Calculations on MgTcO₃ (R3̄, no. 148) with DFT (r2SCAN) yield a volume of 11 Å³/atom. With r2SCAN+rVV10, we obtain for PdBrCl (C2/m, no. 12) a volume of 25 Å³/atom. Calculations on PdPtSi (P6̄2m, no. 189) with DFT (r2SCAN) yield a density of 12.67 g/cm³, an energy above competing phases of 13 meV/atom, a cohesive energy of 5.55 eV/atom and a states at Fermi level of 0.17 per eV per atom. With DFT (r2SCAN), we obtain for Sc₃MgNi₂Si₄ (Cm, no. 8) a net moment of 0.0 μB/atom. With DFT (r2SCAN), we obtain for Pd₂IBrCl₂ (Pc, no. 7) an exfoliation energy of 5.9 meV/Å². With r2SCAN+U, we obtain for NiIrO₃ (P1̄, no. 2) a computed band gap of 0.4 eV. With r2SCAN+U, we obtain for Fe2TeF4 (I4/mmm) a largest atomic moment of 3.76 μB, a magnetisation of 0.00 T and a lead of parallel spins over the best other order of -237 meV per magnetic atom. With r2SCAN+rVV10, we obtain for CsCd₃AuTe₄ (C222, no. 21) an energy of formation of -0.6 eV/atom. Calculations on BaPdRuO5 (Cmcm) with DFT (r2SCAN) yield a computed band gap of 0.0 eV. Calculations on CaFeO(BO₃) (Cm, no. 8) with DFT (r2SCAN) yield a largest atomic moment of 3.65 μB, a magnetisation of 0.00 T and a lead of parallel spins over the best other order of -203 meV per magnetic atom. Calculations on Sc2AgAl3 (P63/mmc) with DFT (r2SCAN) yield an energy of formation of -0.5 eV/atom. Calculations on Sc₂Zr₅O₁₃ (P1, no. 1) with DFT (PBE) yield a computed least direct gap of 3.98 eV.